Si0.5Ge0.5(100)-(2×1), with one Cl on each dimer atom, surface Cl atom (bonded to Si; 1.2 Å below the adsorbate-free surface's top heavy atom) beside intact adsorbed pyridine, coverage 0.82 per nm²
functional: r²SCAN+rVV10
remark: one random arrangement of the alloy; a bond of the surface opens
bond length Cl-Si: 2.28 Å

β-Si3N4(0001) with 6.0 NH2 and 6.0 NH per nm², C atom (in a molecule with no bond to the surface; bonded to 3 C and Ru; one of 2 alike) of intact adsorbed Ru(EtCp)2, coverage 0.67 per nm²
functional: r²SCAN ΔSCF on r²SCAN+rVV10 geometries
remark: not checked against measurements
core-level C 1s binding-energy shift (relative to C bonded to 3 C and Ru in gaseous Ru(EtCp)2): -0.86 eV
initial-state part of the C 1s shift (relative to C bonded to 3 C and Ru in gaseous Ru(EtCp)2): -0.14 eV
final-state (screening) part of the C 1s shift (relative to C bonded to 3 C and Ru in gaseous Ru(EtCp)2): -0.72 eV